First-principles data

DFT-PBE run on NbC in F-43m, +1.5% uniaxial strain along [111] finished: average DOS within approximately ±0.2 eV of the Fermi level = 0.503 states/eV per atom, mean Fermi velocity ⟨vF⟩ = 5.294 10⁵ m/s, strain energy per atom = 1.787 meV per atom, axial stress under uniaxial loading (tensile positive) = 3.058 GPa
DFT-PBEsol run on MgZnSe2 in R-3m, #166 (remark: doubtful: the cell is unstable against strain in DFT) finished: compression modulus = 68 GPa
DFT-PBEsol run on BiCoO3 in R3c, #161, -2% (0001) biaxial strain finished: a = 5.298 angstrom, lattice parameter c = 13.16 angstrom, density = 9.838 g cm⁻³, mean nearest-neighbour distance = 1.985 angstrom, shortest Co–neighbor distance in the first coordination shell = 1.896 angstrom, d_max from Co to its first coordination shell = 1.943 angstrom
AM05 run on AlB3P4 in P-43m finished: Voigt–Reuss–Hill shear modulus = 102.0 GPa, VRH Young's modulus = 244.5 GPa, C11 = 243.1 GPa, C12 = 81.05 GPa, C44 = 119.1 GPa
DFT-PBE run on C15 NaPt2 in Fd-3m finished: compression modulus = 124 GPa
rSCAN run on MgTiO3 in C2/m, #12, (001) biaxial strain, ε∥ = +3%, ε⊥ = 0 finished: calculated band gap Eg = 3.13 eV; vs expt.: unstrained MgTiO3 (R-3): band gap 3.7 eV (298 K)
MACE-MPA-0 (machine-learned potential) run on NiGeC in F-43m, #216 finished: softest optical mode frequency at q = 0 (negative if unstable) = 30.30 cm^-1
vdW-DF-C09 run on MgAg2Al in Fm-3m, #225 finished: compression modulus = 92 GPa
DFT-HSE06 run on 15R-SiC finished: calculated direct gap Eg,dir = 4.310 eV; vs expt.: SiC (3C, F-43m): smallest direct gap 6.0 eV (298 K)
MACE-MPA-0 (machine-learned potential) run on Mg2Zn3O5 in Imm2 finished: cell volume per atom = 12.3 Å^3/atom
DFT-PBE run on Fe4AsP in P4mm, #99 finished: cell volume per atom = 12.1 Å^3/atom
SCAN run on FePd in R-3m, #166 finished: average DOS within approximately ±0.2 eV of the Fermi level = 0.801 states/eV per atom, near-EF spin polarization = -67.23 %, highest spin moment of any atom = 3.113 Bohr magnetons; vs expt.: FePd (CuAuI type, P4/mmm): ordered moment 2.85 μB (for Fe)
r2SCAN+D3(BJ)-ATM run on Sc2GeSiO7 in Cm finished: electron effective mass m* = 2.17 m₀
DFT-HSE06 run on PtAsF, ultrathin sheet, uniaxial strain εyy = +3%, y in-plane and ⊥ shortest lattice vector finished: calculated direct gap Eg,dir = 3.012 eV
GFN1-xTB (tight binding) run on SnSi4CGe4 in R3m, #160, P = 6 GPa finished: cell volume per atom = 20.0 Å^3/atom
SevenNet-0 (machine-learned potential) run on MnFe2Co in P3m1, #156 finished: C44 = 75.97 GPa, Poisson's ratio (Voigt–Reuss–Hill average) = 0.281, polycrystalline longitudinal sound velocity = 5.691 km s⁻¹, polycrystalline transverse sound velocity = 3.140 km s⁻¹, elastic Debye temperature θD = 472.3 K